Simulation summary

With LDA, we obtain for the (010) surface of CsVSSe2 (P-1) (6.6 Å film) a net spin moment of 0.0 μB/atom.
With r2SCAN+SOC, we obtain for the (001) face of CuTa₂O₆ (copper(II) tantalate) (P1̄) (5.9 Å film) (remark: not the ground state) a net spin moment of 0.1 μB/atom.
Calculations on the Co₅BSi₂(101) surface (I4/mcm) (5.8 Å film) with r²SCAN yield a net spin moment of 0.8 μB/atom.
With LDA (VWN), we obtain for the (001) surface of CeSb (Fm-3m) (15.7 Å film) (remark: doubtful) a net spin moment of 0.4 μB/atom.
With r²SCAN, we obtain for the IrCo₄(100) surface (I4/m) (8.4 Å film) a net spin moment of 1.8 μB/atom.
With OFR2, we obtain for RuCo4Ni2 (I4mm) a net spin moment of 1.0 μB/atom.
Calculations on Sc₃NiIn₂ (P4/mmm) with r²SCAN yield a net spin moment of 0.1 μB/atom.
Calculations on MnCrIr₆ (P6̄m2) with LDA (VWN) yield a net spin moment of 0.3 μB/atom.
Calculations on a slab model of the (101̄0) surface of TaCrGe (about 12 Å thick (on the ordered crystal's own axes), with Nb for the outermost Ta) with PBEsol yield a net spin moment of 0.3 μB/atom.
With r²SCAN, we obtain for a slab model of the (100) surface of Ta₈Pd (about 10 Å thick, with Ti for the outermost Ta) (remark: doubtful) a net spin moment of 0.1 μB/atom.
With PBEsol, we obtain for CoPdNi₄ (P4mm) a net spin moment of 0.8 μB/atom.
Calculations on a slab model of the (110) surface of VPt₃Zn₂ (about 8 Å thick ({110} on the underlying tetragonal axes), with Ni for the outermost Pt) with r²SCAN yield a net spin moment of 0.4 μB/atom.
With r²SCAN, we obtain for the Fe₂CoPtB₂(110) surface (Fmm2) (3.7 Å film) a net spin moment of 1.2 μB/atom.
Calculations on the rock salt americium phosphide(110) surface (6.0 Å film) with PBEsol+D4 yield a net spin moment of 3.0 μB/atom.
Calculations on the (110) surface of MnCo2Al (Fm-3m) (9.9 Å film) with r²SCAN yield a net spin moment of 1.3 μB/atom.
Calculations on PuB₂C (R3̄m) with PBEsol yield a net spin moment of 1.2 μB/atom.